{"compound": "CsAuF4", "space_group": "P4/mmm", "method": "WC", "density of states within about 0.2 eV of the Fermi energy [states/eV per atom]": 0.156}
{"compound": "CaO₈Sb₂Sn", "space_group": "C2/m", "method": "DFT (r2SCAN)", "average volume per atom [A^3/atom]": 12}